We ran r2SCAN with HSE06 band edges on Cl on O's site in CaO2 [C2/c] (in equilibrium with the phases into which the crystal would decompose) and found that its E$_{f}$(q = +1, E$_{F}$ = E$_{VBM}$) is 1.74 eV, its E$_{f}$(q = 0, E$_{F}$ = E$_{VBM}$) is 3.01 eV and its E$_{f}$(q = -1, E$_{F}$ = E$_{VBM}$) is 4.83 eV.
When the (0001) AlRu$_{3}$Sc$_{4}$ surface [R$\bar{3}$m, rhombohedral] (terminated by half a layer of Al over Sc) is calculated with DFT (r2SCAN), the surface energy is 1.67 J m-2.
When a F substitutional on Te in CuYBaTe$_{3}$ [Cmcm, orthorhombic] (Wyckoff site 8f, x = 0, y = 0.36, z = 0.56) is calculated with r2SCAN+rVV10 with HSE06 band edges, the (+1/0) CTL above the VBM is 1.13 eV and the (+1/0) CTL below the CBM is 0.03 eV.
When a native Be interstitial in BeCd$_{4}$S$_{5}$ [I$\bar{4}$, tetragonal] is calculated with hybrid DFT (HSE06) (remark: further charges may be stable), the (+2/+1) CTL above the VBM is 2.47 eV, the (+2/+1) CTL below the CBM is 0.13 eV, the (+1/0) CTL above the VBM is 2.56 eV and the (+1/0) CTL below the CBM is 0.03 eV.
We ran r2SCAN+rVV10 on Au at infinite dilution in Bi$_{3}$Ni [Pnma, orthorhombic] (remark: it replaces Bi) and found that its solution energy at the solubility limit is 0.23 eV and its volume change of the host lattice is -5.4 Å³ per solute atom.
When the (130) lithium ozonide surface [Imm2, orthorhombic] (terminated by O over LiO, from the bulk band edges) is calculated with DFT (r2SCAN), the electron affinity is 5.51 eV.
We ran DFT (r2SCAN) on Al at infinite dilution in PdCo [Cmcm, orthorhombic] (remark: it replaces Co) and found that its solution energy at the solubility limit is 0.91 eV and its volume change of the host lattice is 2.4 Å³ per solute atom.
We ran hybrid DFT (HSE06) on a complex of a La substitutional on Zr and an interstitial H atom in monoclinic zirconia (remark: the host may rearrange around La_Zr–H_i(+2)) and found that its (+2/+1) CTL above the VBM is 0.31 eV and its (+2/+1) CTL below the CBM is 4.90 eV.